Calculated properties

We ran derived from HSE06, and from the study of a defect (r2SCAN, against HSE06's band edges) on H_{i} in rubidium vanadium oxide (Rb3VO4) (Pnma) and found that its formation energy of H⁺ with the Fermi level at the H donor level is 1.75 eV. When H_{i} in thortveitite-type In2Si2O7 is calculated with derived from HSE06, and from the study of a defect (r2SCAN, against HSE06's band edges, with one trapped carrier's self-interaction removed), and from the study of a defect (r2SCAN, against HSE06's band edges), the formation energy of H⁺ with the Fermi level at the H donor level is 2.21 eV. When H_{i} in Ga2Ge2O7 (C2/c) is calculated with derived from HSE06, and from the study of a defect (r2SCAN, against HSE06's band edges, with one trapped carrier's self-interaction removed), and from the study of a defect (r2SCAN, against HSE06's band edges), the formation energy of H⁺ with the Fermi level at the H donor level is 1.60 eV. We ran derived from HSE06, and from the study of a defect (r2SCAN, against HSE06's band edges) on H_{i} in barium erbium niobium oxide (Ba2ErNbO6) (I4/m) (remark: 4f levels left out) and found that its formation energy of H⁺ with the Fermi level at the H donor level is 2.33 eV.